DFT results

Compound, Symmetry, Theory, Remark, Energy required to release solid manganese [eV per Mn atom]
Mn4Rh3Pt, I4/mmm, r2SCAN, the crystal is unstable, 0.79
Mn2RhPt, I4/mmm, r2SCAN, -, 0.84
MnIrBe2, Fm-3m, r2SCAN, -, 0.31